Calculated properties

Task: estimate the PBE0-D3(BJ) result for the gas-phase reaction Si(OtBu)4 + NH3 → Si(NH2)(OtBu)3 + tBuOH (remark: not checked against measurements).
Answer: ΔrH(298 K) 54.7 kJ/mol and ΔrS(298 K, 1 bar) 55 J/(mol K)

Q: What does CCSD(T)//PBE0-D3(BJ) give for the gas-phase reaction Al(C2H5)2(dmap) → Al(CH3NCH2CH(CH3)O)(C2H5)2 + CH3 (dmap: 1-dimethylamino-2-propoxide) (remark: not checked against measurements)?
A: The heat of reaction, ΔH, at 298 K is 329.6 kJ/mol.

Q: What does PBE0-D3(BJ) give for the gas-phase reaction Al(acac)I2 → Al(acac)I + I (acac: acetylacetonate) (remark: not checked against measurements)?
A: The heat of reaction, ΔH, at 298 K is 355.8 kJ/mol and the entropy change of the reaction at 298 K and 1 bar is 143 J/(mol K).

Task: estimate the r2SCAN-D4//PBE0-D3(BJ) result for the gas-phase reaction Al(N(CH3)2)2(iPr-amd) → Al(N(CH3)2)(iPr-amd) + N(CH3)2 (iPr-amd: N,N'-diisopropylacetamidinate) (remark: not checked against measurements).
Answer: heat of reaction, ΔH, at 298 K 363.8 kJ/mol

Task: estimate the PBE0-D3(BJ) result for the gas-phase reaction C2H4 → CH2CH + H.
Answer: heat of reaction, ΔH, at 298 K 447.1 kJ/mol and entropy change of the reaction at 298 K and 1 bar 129 J/(mol K)

Task: estimate the PBE0-D3(BJ)//ωB97X-D3(BJ) result for the gas-phase reaction CH3CH2SH + Si(OH)3(Si(OH)3) → SiH(OH)3 + Si(OH)3(SCH2CH3) (second reactant: a molecular model of an oxygen vacancy, which is an Si-Si bond; surface modeled: silica) (remark: not checked against measurements).
Answer: reaction enthalpy ΔHr (298 K) -74.6 kJ/mol

Q: What does ωB97M(2)//PBE0-D3(BJ) give for the gas-phase reaction InMe2Cl + HF → InMeFCl + CH4 (remark: not checked against measurements)?
A: The ΔrH(298 K) is -82.9 kJ/mol.

Q: What does PBE0-D3(BJ)//ωB97X-D3(BJ) give for the gas-phase reaction Hf(CH3O)(MeCp)2(CH3) + SiH3OH → Hf(OSiH3)(CH3O)(MeCp)(CH3) + MeCpH (second reactant: a molecular model of a lone silanol, in its smallest model; surface modeled: silica; MeCpH: 1-methylcyclopentadiene) (remark: not checked against measurements)?
A: The reaction enthalpy ΔHr (298 K) is -22.3 kJ/mol.

Q: What does r2SCAN-D4//PBE0-D3(BJ) give for the gas-phase reaction Hf(OMe)3(OEt) → Hf(OH)(OMe)3 + C2H4 (remark: not checked against measurements)?
A: The ΔrH(298 K) is 68.0 kJ/mol.

Task: estimate the CCSD(T)//PBE0-D3(BJ) result for the gas-phase reaction AlH2(OMe) → AlH + MeOH (remark: not checked against measurements).
Answer: ΔrH(298 K) 250.0 kJ/mol

Q: What does ωB97M(2)//PBE0-D3(BJ) give for the gas-phase reaction AlMeCl2 + HF → AlMeFCl + HCl?
A: The ΔrH(298 K) is -24.7 kJ/mol.

Task: estimate the RPBE//PBE0-D3(BJ) result for the gas-phase reaction Al(C2H5)2(CH3) → Al(C2H5)(CH3) + C2H5 (remark: not checked against measurements).
Answer: heat of reaction, ΔH, at 298 K 271.0 kJ/mol

Task: estimate the r2SCAN-D4//ωB97X-D3(BJ) result for the protolytic elimination of H₂ from SiH(CH₃)₃ + HCl to form SiCl(CH₃)₃ in the gas phase.
Answer: reaction enthalpy ΔHr (298 K) -108.1 kJ/mol

Task: estimate the ωB97M-V//PBE0-D3(BJ) result for the gas-phase reaction TiCp2Me2 + SiH4 → TiCp2HMe + SiH3Me (remark: not checked against measurements).
Answer: ΔrH(298 K) -32.2 kJ/mol, Gibbs free energy of reaction at 298 K and 1 bar -41 kJ/mol, Gibbs free energy of reaction at 500 K and 1 bar -46 kJ/mol and Gibbs free energy of reaction at 700 K and 1 bar -51 kJ/mol

Task: estimate the r2SCAN-D4//ωB97X-D3(BJ) result for the gas-phase reaction MoCl5 + Si(OH)(NH2)3 → Mo(OSi(NH2)3)Cl4 + HCl (second reactant: a molecular model of a silanol on nitride; surface modeled: silicon nitride) (remark: not checked against measurements).
Answer: reaction enthalpy ΔHr (298 K) -55.3 kJ/mol

Task: estimate the CCSD(T)//PBE0-D3(BJ) result for the gas-phase reaction Al(CH3CH(CH2)CH3)2(dmap) → AlH(CH3CH(CH2)CH3)(dmap) + CH3C(CH2)CH3 (dmap: 1-dimethylamino-2-propoxide) (remark: the same calculation in ωB97M-V missed its lab check).
Answer: heat of reaction, ΔH, at 298 K 101.5 kJ/mol

Task: estimate the ωB97M-V//ωB97X-D3(BJ) result for the gas-phase addition WOF4 + H2O → W(OH)2F4 (remark: not checked against measurements).
Answer: reaction enthalpy ΔHr (298 K) -21.3 kJ/mol, Gibbs free energy change for the reaction at 100 °C and 1 bar 26.5 kJ/mol, Gibbs free energy change for the reaction at 200 °C and 1 bar 39.0 kJ/mol, Gibbs free energy change for the reaction at 300 °C and 1 bar 51.2 kJ/mol and Gibbs free energy change for the reaction at 400 °C and 1 bar 63.1 kJ/mol

Q: What does PBE0-D3(BJ) give for the gas-phase reaction Br2 → 2 Br (remark: not checked against measurements)?
A: The heat of reaction, ΔH, at 298 K is 191.4 kJ/mol and the entropy change of the reaction at 298 K and 1 bar is 105 J/(mol K).

Q: What does ωB97M-V//ωB97X-D3(BJ) give for the gas-phase abstraction pathway from SiH₃CH₃ + OH to SiH₃CH₂ + H₂O?
A: The reaction enthalpy ΔHr (298 K) is -64.6 kJ/mol, the Gibbs free energy change for the reaction at 100 °C and 1 bar is -71.8 kJ/mol, the Gibbs free energy change for the reaction at 200 °C and 1 bar is -73.4 kJ/mol, the Gibbs free energy change for the reaction at 300 °C and 1 bar is -75.0 kJ/mol and the Gibbs free energy change for the reaction at 400 °C and 1 bar is -76.5 kJ/mol.

Q: What does r2SCAN-D4//PBE0-D3(BJ) give for the gas-phase reaction CH3CH(CH3)CH(CH3)CH3 → 2 CH3CHCH3 (remark: not checked against measurements)?
A: The heat of reaction, ΔH, at 298 K is 301.0 kJ/mol.

Q: What does ωB97M(2)//PBE0-D3(BJ) give for the gas-phase reaction Mg(vinyl)2 → MgH(vinyl) + C2H2 (remark: not checked against measurements)?
A: The ΔrH(298 K) is 156.6 kJ/mol.

Q: What does r2SCAN-D4//ωB97X-D3(BJ) give for MoO₂Cl₂ + Zn(C₂H₅)₂ → MoO₂(C₂H₅)Cl + Zn(C₂H₅)Cl (gas-phase ligand exchange) (remark: not checked against measurements)?
A: The reaction enthalpy ΔHr (298 K) is -48.3 kJ/mol.

Q: What does ωB97M-V//PBE0-D3(BJ) give for the gas-phase reaction CF3CHCHC(CF3)O → CF2CCHC(CF3)O + HF (remark: not checked against measurements)?
A: The heat of reaction, ΔH, at 298 K is 192.4 kJ/mol.

Task: estimate the ωB97M(2)//PBE0-D3(BJ) result for the gas-phase reaction Hf(OiPr)4 + NH3 → Hf(NH2)(OiPr)3 + iPrOH (remark: not checked against measurements).
Answer: ΔrH(298 K) 76.6 kJ/mol